First-principles data

formula  method  result
Ti2Pd3 on Ge(111)  r2SCAN meta-GGA  interface energy -0.02 J/m²
AlB2-type YSi2(10-10)/LaRh(010) interface  r²SCAN+rVV10  work of separation 2.20 J/m²; shortest distance across 2.42 Å; contact potential 1.66 eV